Simulation summary

| compound | symmetry | functional | remark | lowest zone-center optical phonon frequency (negative if imaginary) [cm⁻¹] |
|---|---|---|---|---|
| Sc3NiAl5 | P-62m | SevenNet-l3i5 (machine-learned potential) | - | 138.0 |
| Co4PtNi | Pmm2 | EAM (force field) | - | 63.65 |
| MnFe3Co | Cmmm | r2SCAN meta-GGA | doubtful | -73.33 |
| LaIrAl | P-62m | PET-OMat-S (machine-learned potential) | - | 66.83 |